Computed values

Calculations on ThAg2P2 in P-3m1 with DFT (r2SCAN) yield a calculated energy gap of 1.24 eV.

With r²SCAN+U, we obtain for NiCo2O3 in P-3m1 a calculated energy gap of 2.78 eV.